Calculated properties

| formula | symmetry | case | method | result |
|---|---|---|---|---|
| orthorhombic Hf<sub>3</sub>Zn<sub>5</sub> | Cmmm | start: r²SCAN | G0W0@r2SCAN | excited-electron lifetime at 2 eV from one-shot GW 6.38 fs; G₀W₀ IMFP for 2 eV electrons 2.2 nm; G0W0 hole lifetime at 2 eV 4.9 fs; inelastic mean free path (IMFP) of 2 eV holes from G₀W₀ 2.5 nm; G₀W₀ IMFP for 5 eV electrons 0.6 nm |
| tetragonal Th<sub>2</sub>Sb<sub>3</sub>Se | P4mm | - | G0W0@r2SCAN | excited-electron lifetime at 2 eV from one-shot GW 13.1 fs; G₀W₀ IMFP for 2 eV electrons 1.0 nm; G₀W₀ IMFP for 5 eV electrons 0.5 nm; G0W0 hole lifetime at 2 eV 13.4 fs; inelastic mean free path (IMFP) of 2 eV holes from G₀W₀ 4.1 nm |
| hexagonal Ti<sub>5</sub>CuSb<sub>3</sub> | P6<sub>3</sub>/mcm | - | G0W0@r2SCAN | excited-electron lifetime at 2 eV from one-shot GW 3.9 fs; G₀W₀ IMFP for 2 eV electrons 0.6 nm; G₀W₀ IMFP for 5 eV electrons 0.4 nm; G0W0 hole lifetime at 2 eV 5.1 fs; inelastic mean free path (IMFP) of 2 eV holes from G₀W₀ 1.3 nm |
| Sc2GaAs | Cmcm | - | G0W0@r2SCAN | excited-electron lifetime at 2 eV from one-shot GW 6.35 fs; G₀W₀ IMFP for 2 eV electrons 1.6 nm; G₀W₀ IMFP for 5 eV electrons 0.5 nm; G0W0 hole lifetime at 2 eV 7.4 fs; inelastic mean free path (IMFP) of 2 eV holes from G₀W₀ 2.4 nm |
| YAl2Si2 | P-3m1 | - | G0W0@r2SCAN | excited-electron lifetime at 2 eV from one-shot GW 7.9 fs; G₀W₀ IMFP for 2 eV electrons 4.8 nm; G₀W₀ IMFP for 5 eV electrons 1.33 nm; G0W0 hole lifetime at 2 eV 16.6 fs; inelastic mean free path (IMFP) of 2 eV holes from G₀W₀ 9.0 nm |
| hexagonal Nb<sub>4</sub>AlC<sub>2</sub> | P6<sub>3</sub>/mmc | start: r²SCAN | G0W0@r2SCAN | excited-electron lifetime at 2 eV from one-shot GW 10.5 fs; G₀W₀ IMFP for 2 eV electrons 4.2 nm; G0W0 hole lifetime at 2 eV 7.8 fs; inelastic mean free path (IMFP) of 2 eV holes from G₀W₀ 1.8 nm; G₀W₀ IMFP for 5 eV electrons 0.6 nm |
| trigonal ScMg<sub>2</sub>Ge<sub>2</sub> | P-3m1 | - | G0W0@r2SCAN | excited-electron lifetime at 2 eV from one-shot GW 10.8 fs; G₀W₀ IMFP for 2 eV electrons 2.9 nm; G₀W₀ IMFP for 5 eV electrons 1.2 nm; G0W0 hole lifetime at 2 eV 2.5 fs; inelastic mean free path (IMFP) of 2 eV holes from G₀W₀ 1.5 nm |
| cubic CsPd<sub>4</sub>Sb<sub>12</sub> | Im-3 | - | G0W0@r2SCAN | excited-electron lifetime at 2 eV from one-shot GW 7.1 fs; G₀W₀ IMFP for 2 eV electrons 3.1 nm; G₀W₀ IMFP for 5 eV electrons 1.4 nm; G0W0 hole lifetime at 2 eV 11.5 fs; inelastic mean free path (IMFP) of 2 eV holes from G₀W₀ 3.2 nm |
| ZrAs2 | Pnma | - | G0W0@r2SCAN | excited-electron lifetime at 2 eV from one-shot GW 13.4 fs; G₀W₀ IMFP for 2 eV electrons 4.5 nm; G₀W₀ IMFP for 5 eV electrons 0.7 nm; G0W0 hole lifetime at 2 eV 18.2 fs; inelastic mean free path (IMFP) of 2 eV holes from G₀W₀ 5.9 nm |
| triclinic CsCd | P-1 | - | G0W0@r2SCAN | excited-electron lifetime at 2 eV from one-shot GW 2.83 fs; G₀W₀ IMFP for 2 eV electrons 0.7 nm; G₀W₀ IMFP for 5 eV electrons 0.3 nm; G0W0 hole lifetime at 2 eV 2.0 fs; inelastic mean free path (IMFP) of 2 eV holes from G₀W₀ 1.3 nm |
| TaCo3Ga2 | P-3m1 | start: r²SCAN | G0W0@r2SCAN | excited-electron lifetime at 2 eV from one-shot GW 10.5 fs; G₀W₀ IMFP for 2 eV electrons 2.8 nm; G0W0 hole lifetime at 2 eV 6.2 fs; inelastic mean free path (IMFP) of 2 eV holes from G₀W₀ 1.0 nm; G₀W₀ IMFP for 5 eV electrons 1.4 nm; hot-electron mean free path ratio (majority/minority spin) at 2 eV from one-shot GW 1.4 |
| hexagonal SrAgGe | P-6m2 | - | G0W0@r2SCAN | excited-electron lifetime at 2 eV from one-shot GW 8.0 fs; G₀W₀ IMFP for 2 eV electrons 4.6 nm; G₀W₀ IMFP for 5 eV electrons 1.2 nm; G0W0 hole lifetime at 2 eV 2.5 fs; inelastic mean free path (IMFP) of 2 eV holes from G₀W₀ 1.8 nm |
| cubic ScHf<sub>3</sub> | Pm-3m | - | G0W0@r2SCAN | excited-electron lifetime at 2 eV from one-shot GW 3.4 fs; G₀W₀ IMFP for 2 eV electrons 1.2 nm; G₀W₀ IMFP for 5 eV electrons 0.4 nm; G0W0 hole lifetime at 2 eV 2.1 fs; inelastic mean free path (IMFP) of 2 eV holes from G₀W₀ 1.0 nm |
| YCo2B2 | I4/mmm | - | G0W0@r2SCAN | excited-electron lifetime at 2 eV from one-shot GW 5.5 fs; G₀W₀ IMFP for 2 eV electrons 2.49 nm; G₀W₀ IMFP for 5 eV electrons 1.1 nm; G0W0 hole lifetime at 2 eV 6.1 fs; inelastic mean free path (IMFP) of 2 eV holes from G₀W₀ 1.2 nm |
| tetragonal V<sub>4</sub>Ga<sub>2</sub>N | I4<sub>1</sub>/amd | - | G0W0@r2SCAN | excited-electron lifetime at 2 eV from one-shot GW 3.5 fs; G₀W₀ IMFP for 2 eV electrons 0.5 nm; G₀W₀ IMFP for 5 eV electrons 0.3 nm; G0W0 hole lifetime at 2 eV 3.4 fs; inelastic mean free path (IMFP) of 2 eV holes from G₀W₀ 0.5 nm |
| tetragonal Ag<sub>4</sub>Au<sub>3</sub>Ga | I4/mmm | start: r²SCAN | G0W0@r2SCAN | excited-electron lifetime at 2 eV from one-shot GW 15.0 fs; G₀W₀ IMFP for 2 eV electrons 19.6 nm; G0W0 hole lifetime at 2 eV 18.1 fs; inelastic mean free path (IMFP) of 2 eV holes from G₀W₀ 12.1 nm; G₀W₀ IMFP for 5 eV electrons 3.99 nm |
| Sc5NbRu6 | Immm | - | G0W0@r2SCAN | excited-electron lifetime at 2 eV from one-shot GW 13.8 fs; G₀W₀ IMFP for 2 eV electrons 3.3 nm; G₀W₀ IMFP for 5 eV electrons 0.9 nm; G0W0 hole lifetime at 2 eV 4.8 fs; inelastic mean free path (IMFP) of 2 eV holes from G₀W₀ 0.9 nm |
| La5IrS4 | I4/m | - | G0W0@r2SCAN | excited-electron lifetime at 2 eV from one-shot GW 6.7 fs; G₀W₀ IMFP for 2 eV electrons 0.3 nm; G₀W₀ IMFP for 5 eV electrons 0.4 nm; G0W0 hole lifetime at 2 eV 7.2 fs; inelastic mean free path (IMFP) of 2 eV holes from G₀W₀ 1.52 nm |
| orthorhombic Ta<sub>5</sub>Ga<sub>2</sub>As | Fmmm | - | G0W0@r2SCAN | excited-electron lifetime at 2 eV from one-shot GW 9.0 fs; G₀W₀ IMFP for 2 eV electrons 2.8 nm; G₀W₀ IMFP for 5 eV electrons 0.5 nm; G0W0 hole lifetime at 2 eV 6.6 fs; inelastic mean free path (IMFP) of 2 eV holes from G₀W₀ 1.2 nm |
| tetragonal Pt<sub>2</sub>AgGa | P4/mmm | - | G0W0@r2SCAN | excited-electron lifetime at 2 eV from one-shot GW 14.4 fs; G₀W₀ IMFP for 2 eV electrons 14.2 nm; G₀W₀ IMFP for 5 eV electrons 3.2 nm; G0W0 hole lifetime at 2 eV 10.2 fs; inelastic mean free path (IMFP) of 2 eV holes from G₀W₀ 2.97 nm |
| tetragonal Ti<sub>3</sub>Bi<sub>2</sub> | P4/nmm | start: r²SCAN | G0W0@r2SCAN | excited-electron lifetime at 2 eV from one-shot GW 4.0 fs; G₀W₀ IMFP for 2 eV electrons 0.6 nm; G0W0 hole lifetime at 2 eV 2.8 fs; inelastic mean free path (IMFP) of 2 eV holes from G₀W₀ 0.6 nm; G₀W₀ IMFP for 5 eV electrons 0.4 nm |
| Li6Hg3Tl | P21/m | - | G0W0@r2SCAN | excited-electron lifetime at 2 eV from one-shot GW 5.7 fs; G₀W₀ IMFP for 2 eV electrons 4.8 nm; G₀W₀ IMFP for 5 eV electrons 1.0 nm; G0W0 hole lifetime at 2 eV 3.4 fs; inelastic mean free path (IMFP) of 2 eV holes from G₀W₀ 1.6 nm |
| YRh2B2C | I4/mmm | - | G0W0@r2SCAN | excited-electron lifetime at 2 eV from one-shot GW 11.2 fs; G₀W₀ IMFP for 2 eV electrons 5.6 nm; G₀W₀ IMFP for 5 eV electrons 1.3 nm; G0W0 hole lifetime at 2 eV 3.9 fs; inelastic mean free path (IMFP) of 2 eV holes from G₀W₀ 1.41 nm |
| cubic ScPt<sub>2</sub> | Fd-3m | - | G0W0@r2SCAN | excited-electron lifetime at 2 eV from one-shot GW 3.4 fs; G₀W₀ IMFP for 2 eV electrons 1.0 nm; G₀W₀ IMFP for 5 eV electrons 0.41 nm; G0W0 hole lifetime at 2 eV 6.6 fs; inelastic mean free path (IMFP) of 2 eV holes from G₀W₀ 1.9 nm |
| orthorhombic Ba<sub>3</sub>Ga<sub>3</sub>As | Imm2 | start: r²SCAN | G0W0@r2SCAN | excited-electron lifetime at 2 eV from one-shot GW 3.4 fs; G₀W₀ IMFP for 2 eV electrons 1.2 nm; G0W0 hole lifetime at 2 eV 3.6 fs; inelastic mean free path (IMFP) of 2 eV holes from G₀W₀ 0.9 nm; G₀W₀ IMFP for 5 eV electrons 0.6 nm |
| hexagonal BaGaGe | P6<sub>3</sub>/mmc | - | G0W0@r2SCAN | excited-electron lifetime at 2 eV from one-shot GW 4.6 fs; G₀W₀ IMFP for 2 eV electrons 2.7 nm; G₀W₀ IMFP for 5 eV electrons 0.9 nm; G0W0 hole lifetime at 2 eV 4.1 fs; inelastic mean free path (IMFP) of 2 eV holes from G₀W₀ 1.5 nm |
| tetragonal Y<sub>2</sub>CoAl<sub>8</sub> | P4/mmm | - | G0W0@r2SCAN | excited-electron lifetime at 2 eV from one-shot GW 11.3 fs; G₀W₀ IMFP for 2 eV electrons 5.7 nm; G₀W₀ IMFP for 5 eV electrons 1.4 nm; G0W0 hole lifetime at 2 eV 7.3 fs; inelastic mean free path (IMFP) of 2 eV holes from G₀W₀ 2.1 nm |
| orthorhombic Pd<sub>4</sub>Si | Cmmm | - | G0W0@r2SCAN | excited-electron lifetime at 2 eV from one-shot GW 10.1 fs; G₀W₀ IMFP for 2 eV electrons 8.0 nm; G₀W₀ IMFP for 5 eV electrons 2.37 nm; G0W0 hole lifetime at 2 eV 4.3 fs; inelastic mean free path (IMFP) of 2 eV holes from G₀W₀ 1.1 nm |
| monoclinic Hf<sub>2</sub>Se<sub>3</sub> | Cc | - | G0W0@r2SCAN | excited-electron lifetime at 2 eV from one-shot GW 3.9 fs; G₀W₀ IMFP for 2 eV electrons 0.7 nm; G₀W₀ IMFP for 5 eV electrons 0.3 nm; G0W0 hole lifetime at 2 eV 15.2 fs; inelastic mean free path (IMFP) of 2 eV holes from G₀W₀ 5.5 nm |
| Sc3CoC4 | Immm | - | G0W0@r2SCAN | excited-electron lifetime at 2 eV from one-shot GW 5.8 fs; G₀W₀ IMFP for 2 eV electrons 2.01 nm; G₀W₀ IMFP for 5 eV electrons 0.5 nm; G0W0 hole lifetime at 2 eV 3.4 fs; inelastic mean free path (IMFP) of 2 eV holes from G₀W₀ 0.6 nm |
| tetragonal HfZrPt<sub>6</sub> | P4/mmm | - | G0W0@r2SCAN | excited-electron lifetime at 2 eV from one-shot GW 12.0 fs; G₀W₀ IMFP for 2 eV electrons 5.2 nm; G₀W₀ IMFP for 5 eV electrons 0.9 nm; G0W0 hole lifetime at 2 eV 27.7 fs; inelastic mean free path (IMFP) of 2 eV holes from G₀W₀ 13.4 nm |
| 1T-RhTe2 | P-3m1 | - | G0W0@r2SCAN | excited-electron lifetime at 2 eV from one-shot GW 9.3 fs; G₀W₀ IMFP for 2 eV electrons 6.8 nm; G₀W₀ IMFP for 5 eV electrons 2.9 nm; G0W0 hole lifetime at 2 eV 4.7 fs; inelastic mean free path (IMFP) of 2 eV holes from G₀W₀ 1.33 nm |